DFT results

## Ba<sub>4</sub>ZnAl in P4/mmm, No. 123, neutral Al-on-Zn antisite, 24-atom cell, chemical potentials of the pure elements
optB88-vdW results
remark: doubtful: it includes the strain energy of another functional's geometry
formation energy: 0.05 eV